{"formula": "amorphous SiO2 with 4.1 OH per nm²", "case": "band of the umbrella of CH3 bonded to C (one mode per cell) at the reacting site after the step O-H* + Si(nPr)Cl3 → O-Si(nPr)Cl2* + HCl, 1.5 nm² cell", "xc": "rev-vdW-DF2", "remark": "not checked against measurements; one small patch, and a learned potential made the glass; the product may have lower forms", "per-cell infrared absorption intensity for light polarized normal to the surface [km/mol]": 0.5}
{"formula": "pristine Si(001)(2×1)", "case": "band of the rock of SiH3 bonded to Si (2 modes per cell) at the reacting site after the step SiH4(g) → SiH3* + H* (at the two atoms of one dimer (bare Si and bare Si)), lateral cell size 2.4 nm²", "xc": "r2SCAN+rVV10", "remark": "not checked against measurements; this method's intensities are noisy on Si and Ge, and weak ones by twofold or more; the product may have lower forms", "per-cell infrared absorption intensity for light polarized normal to the surface [km/mol]": 0.7}
{"formula": "β-phase Si3N4 (0001) surface with areal densities of 6.0 NH2/nm² and 6.0 NH/nm²", "case": "band of the bend of NH bonded to Hf and Si (one mode per cell) at the reacting site after the step N-H* + Hf(MeCp)2Me(OMe) → N-Hf(MeCp)2(OMe)* + CH4, lateral cell size 1.5 nm²", "xc": "r2SCAN+rVV10", "remark": "not checked against measurements; the product may have lower forms", "per-cell infrared absorption intensity for light polarized normal to the surface [km/mol]": 79}
{"formula": "hydroxylated m-HfO2(-111) with 2.3 terminal and 2.3 bridging OH groups per nm²", "case": "band of the bend of OH bonded to two Hf (the higher in wavenumber of 2 such; 2 modes per cell) at the reacting site before the step O-H* + MoO2Cl2 → O-MoO2Cl* + HCl, lateral cell size 1.3 nm²", "xc": "PBEsol", "remark": "not checked against measurements", "per-cell infrared absorption intensity for light polarized normal to the surface [km/mol]": 0.7}
{"formula": "clean GaN(10-10)", "case": "band of the Ga-O stretch of OH bonded to Ga (one mode per cell) at the reacting site after the step H2O(g) → OH* + H* (at two bonded surface atoms (bare Ga and bare N)), lateral cell size 1.3 nm²", "xc": "r2SCAN+rVV10", "remark": "not checked against measurements; the product may have lower forms", "per-cell infrared absorption intensity for light polarized normal to the surface [km/mol]": 29}
{"formula": "Ge(100)-2×1 saturated with one OH and one H per dimer (OH groups aligned on one side of the row)", "case": "band of the bend of GeH bonded to three Ge (6 modes per cell) at the reacting site before the step O-H* + HfCl4 → O-HfCl3* + HCl, lateral cell size 1.3 nm²", "xc": "PBEsol", "remark": "not checked against measurements", "per-cell infrared absorption intensity for light polarized normal to the surface [km/mol]": 1.5}
{"formula": "hydroxylated α-Al2O3(0001) slab bearing 15.3 bridging OH per square nanometer of surface", "case": "band of the umbrella of CH3 bonded to Si (2 modes per cell) at the reacting site after the step O-H* + SiMe2(NMe2)2 → O-SiMe2(NMe2)* + HNMe2, lateral cell size 1.4 nm²", "xc": "r2SCAN+rVV10", "remark": "not checked against measurements; the product may have lower forms", "per-cell infrared absorption intensity for light polarized normal to the surface [km/mol]": 19}
{"formula": "bare ruthenium (0001) substrate", "case": "band of the antisymmetric deformation of CH3 bonded to N (mixed with the umbrella of CH3 bonded to N; the higher in wavenumber of 2 such; 2 modes per cell) at the reacting site before the step NMe2* + H* → HNMe2 (earlier: HNMe2 dissociates at a bond to H), lateral cell size 1.0 nm²", "xc": "rev-vdW-DF2", "remark": "not checked against measurements", "per-cell infrared absorption intensity for light polarized normal to the surface [km/mol]": 4.0}
{"formula": "bare AlN(10-10)", "case": "band of the rock of CH3 bonded to N (mixed with the umbrella of CH3 bonded to Si; the highest in wavenumber of 4 such; one mode per cell) at the reacting site after the step SiMe3(NMe2) → SiMe3* + NMe2*, lateral cell size 0.9 nm²", "xc": "PBEsol", "remark": "not checked against measurements; the product may have lower forms", "per-cell infrared absorption intensity for light polarized normal to the surface [km/mol]": 31}